Q: What does HSE06 with r2SCAN's spin-orbit shift give for SnS2/MoSeS bilayer?
A: The calculated band gap Eg of the bottom layer is 1.938 eV and the calculated band gap Eg of the top layer is 2.457 eV.

Q: What does HSE06 with r2SCAN's spin-orbit shift give for MoSSe/WTe2 bilayer?
A: The calculated band gap Eg of the bottom layer is 1.139 eV and the calculated band gap Eg of the top layer is 1.938 eV.

Task: estimate the HSE06 with r2SCAN's spin-orbit shift result for ZrNBr/In2Se3-oct bilayer.
Answer: calculated band gap Eg of the bottom layer 1.504 eV and calculated band gap Eg of the top layer 2.579 eV

Task: estimate the HSE06 with r2SCAN's spin-orbit shift result for HfSe2/ZrS2 bilayer.
Answer: calculated band gap Eg of the bottom layer 1.981 eV and calculated band gap Eg of the top layer 1.132 eV

Q: What does HSE06 with r2SCAN's spin-orbit shift give for GeSe on WSe2?
A: The calculated band gap Eg of the bottom layer is 1.720 eV and the calculated band gap Eg of the top layer is 1.819 eV.

Task: estimate the HSE06 with r2SCAN's spin-orbit shift result for PtTeS/PtSeTe bilayer (remark: unreliable, as it has next to no gap).
Answer: calculated band gap Eg of the bottom layer 1.131 eV and calculated band gap Eg of the top layer 1.230 eV

Q: What does HSE06 with r2SCAN's spin-orbit shift give for Mo0.5W0.5S2/MoSe2 bilayer?
A: The calculated band gap Eg of the bottom layer is 1.795 eV and the calculated band gap Eg of the top layer is 2.051 eV.

Q: What does HSE06 with r2SCAN's spin-orbit shift give for WSeS/PtTeS bilayer?
A: The calculated band gap Eg of the bottom layer is 1.230 eV and the calculated band gap Eg of the top layer is 1.904 eV.